Computed values

wurtzite GaN (space group P63mc), Ca on Ga's site next to Ca on Ga's site, charge -1, spin 1/2, about Cs symmetry, nucleus: N with 4 Ga at 1.93 to 1.96 Å, 2.94 Å from the atom with the most spin, mean of 2 alike by PBEsol on HSE06 geometries → isotropic ¹⁴N hyperfine coupling a 2.01 MHz, axial ¹⁴N hyperfine coupling b (A∥ = a + 2b) 3.01 MHz, quadrupole coupling eQVzz/h of ¹⁴N 0.37 MHz, net spin on the atom (in its Voronoi cell) 0.056 electrons
2H-AlN, Mg–vacancy complex (MgAl–VN), charge -1, spin 1/2, about Cs symmetry, nucleus: N with 4 Al at 1.88 to 1.90 Å, 1.9 Å from the atom with the most spin, mean of 2 alike by DD-PBE0 on HSE06 geometries → isotropic ¹⁴N hyperfine coupling a 12.7 MHz, axial ¹⁴N hyperfine coupling b (A∥ = a + 2b) 1.13 MHz, quadrupole coupling eQVzz/h of ¹⁴N 0.13 MHz, net spin on the atom (in its Voronoi cell) 0.025 electrons
h-BN, Si–Si complex (SiB–SiB), at the measured lattice, charge +1, spin 1/2, about C1 symmetry, nucleus: N with 2 B at 1.43 to 1.44 Å and 1 Si at 1.70 Å, 1.7 Å from the atom with the most spin by PBEsol on HSE06 geometries → isotropic ¹⁴N hyperfine coupling a 18.0 MHz, axial ¹⁴N hyperfine coupling b (A∥ = a + 2b) 2.92 MHz, quadrupole coupling eQVzz/h of ¹⁴N -1.18 MHz, net spin on the atom (in its Voronoi cell) 0.057 electrons